ZnPd<sub>2</sub>Mg<sub>2</sub> (#71) by r²SCAN => density of states within about 0.2 eV of the Fermi energy 0.291 states/eV per atom